Calculated properties

We ran r2SCAN+rVV10 on the band of the antisymmetric C-H stretch of CH3 bonded to N (the higher in wavenumber of 2 such; 4 modes per cell) at the reacting site before the step O-H* + O-Hf(C5H5)(NMe2)2* → (O)2Hf(C5H5)(NMe2)* + HNMe2 (earlier: HfCp(NMe2)3 binds at O-H and loses NMe2 as HNMe2) on amorphous SiO2 with 4.1 OH per nm² (1.5 nm² cell) (remark: not checked against measurements; one small patch, and a learned potential made the glass) and found that its infrared intensity I⊥ (per cell, field perpendicular to the surface plane) is 19 km/mol.
When the band of the rock of CH2 bonded to C and Si (mixed with the rock of CH2 bonded to two C; one mode per cell) at the reacting site after the step Si-H* + Si(nPr)Cl3 → Si-Si(nPr)Cl2* + HCl on H-terminated Si(100)-(2×1) (one H per dimer atom) (supercell cross-section 1.2 nm²) is calculated with rev-vdW-DF2 (remark: not checked against measurements; the product may have lower forms), the infrared intensity I⊥ (per cell, field perpendicular to the surface plane) is 11 km/mol.